Computed values

| crystal | case | theory | remark | vibrationless sublimation energy Δ_subE at 0 K [kJ mol⁻¹] | enthalpy of sublimation at 298 K [kJ mol⁻¹] |
|---|---|---|---|---|---|
| sublimation 1/2 Ti2(iPr-amd)2Cl6(s) → TiC8Cl3H17N2(g) | molecular crystal in the P21/c structure, primitive cell of 2 formula units | PBE0-D4//rev-vdW-DF2 | the same calculation in rev-vdW-DF2 missed its lab check on differences between like compounds | 104.3 | 100.2 |